formula, space group, system, functional, result
LiPF4, P-43m, -, PET-MAD-S 1.6 (machine-learned potential), volume 13.2 A^3/atom
SnSiC2, P3m1, -, MACE-MPA-0 (machine-learned potential), GH 80.11 GPa; VRH-averaged elastic modulus E 204.9 GPa; elastic modulus C11 267.1 GPa; elastic modulus C12 102.0 GPa; elastic modulus C13 86.86 GPa; elastic modulus C33 305.0 GPa
TaNSe, P21/c, -0.8% strain applied along the [010] axis, r²SCAN, longest Se bond length in the first coordination shell 3.514 Å
Ga3Ge2, P4/mbm, -, GGA-PBE, volume 19.7 A^3/atom